First-principles data

DFT (r2SCAN) predicts that a near-interface N dangling bond back-bonded to three Ga atoms in Al2O3/GaN(0001) (1.0 Å into the GaN from interface 2, the N face, (000-1), of GaN against Al2O3, total charge +1, reaction: among the atoms of N-H + H on an anion, a step that breaks N-H, O-H, Al-O, Al-O and Al-O and forms N-H, O-Al and O-H) (remark: one path at one site in one model; a more direct path may be much lower; more than one step, with one saddle converged; not checked against measurements) has an energy of the transition state relative to the neutral dangling bond alone, H2 in the gas and a hole at the valence edge of GaN of -1.94 eV.
DFT (r2SCAN) gives an N dangling bond (backed by two Si) near the interface of Si3N4 on the polar faces of GaN (1.8 Å into the amorphous Si3N4 from interface 2, the N face, (000-1), of GaN against Si3N4, total charge +1, reaction: among the atoms of N-H + H on an anion, a step that breaks N-H, N-Si and N-H and forms N-H, N-Si and N-H) (remark: one path at one site in one model; a more direct path may be much lower; more than one step, with one saddle converged; not checked against measurements) an energy of the transition state relative to the neutral dangling bond alone, H2 in the gas and a hole at the valence edge of GaN of -2.34 eV.
hybrid DFT (HSE06) predicts that an N dangling bond (backed by three Ga) near the interface of SiO2 on the polar faces of GaN (0.9 Å into the GaN from interface 2, the N face, (000-1), of GaN against SiO2, total charge +1, reaction: N-H + H on an anion → bare N + H2) (remark: one path at one site in one model; more than one step, with one saddle converged; a lower spin state wasn't relaxed; not checked against measurements) has an energy of the transition state relative to the neutral dangling bond alone, H2 in the gas and a hole at the valence edge of GaN of 0.47 eV.
hybrid DFT (HSE06) gives a Ga dangling bond back-bonded to three N atoms near the Al2SiO5/GaN(0001) interface (0.9 Å into the GaN from interface 1, the Ga face, (0001), of GaN against Al2SiO5, total charge +1, reaction: Ga-H + H on an anion → bare Ga + H2) (remark: one path at one site in one model; not checked against measurements) an energy of the transition state relative to the neutral dangling bond alone, H2 in the gas and a hole at the valence edge of GaN of -2.22 eV and an energy of the final state relative to the neutral dangling bond alone, H2 in the gas and a hole at the valence edge of GaN of -2.40 eV.